rev-vdW-DF2 run on α-cristobalite SiO2(101) with 4.9 single silanols per nm², band of the symmetric Al-C stretch of CH3 bonded to Al (one mode per cell) at the reacting site after the step Hf-O-H* + AlMe3 → Hf-O-AlMe2* + CH4 (earlier: HfCl4 binds at O-H and loses Cl as HCl, then H2O replaces the grafted group's Cl with OH, releasing HCl (three times)), 1.6 nm² cell (remark: not checked against measurements; the product may have lower forms) finished: IR intensity per cell with the field normal to the surface = 5.7 km/mol